At the HISS level, Te at the O position in alpha-alumina (space group R-3c) (net spin 0 μB at charge 0 and 1 μB at charge -1) (remark: one charge is never the lowest (negative U); one vibration describes it poorly; such values missed their lab check) shows a dimensionless Huang–Rhys coupling constant S for the defect relaxing in charge state 0 from its charge -1 geometry of 92, an effective phonon energy ħΩ in charge state 0, along the 0/-1 configuration coordinate of 27 meV, an effective phonon energy ħΩ in charge state -1, along the 0/-1 configuration coordinate of 32 meV and a luminescence band width at 0 K for capture of a hole by the defect with charge -1 of 0.68 eV.
At the r2SCAN level, the Li–N complex (Li_i–N_O) in α-quartz silica (space group P3_221) (net spin 1 μB at charge -1 and 0 μB at charge -2, in a metastable form at charge -1) (remark: one charge is never the lowest (negative U); the pair isn't bound at some charges; one vibration describes it poorly; such values missed their lab check) shows a dimensionless Huang–Rhys coupling constant S for the defect relaxing in charge state -1 from its charge -2 geometry of 32, an effective phonon energy ħΩ in charge state -1, along the -1/-2 configuration coordinate of 62 meV, an effective phonon energy ħΩ in charge state -2, along the -1/-2 configuration coordinate of 38 meV and a luminescence band width at 0 K for capture of a hole by the defect with charge -2 of 0.59 eV.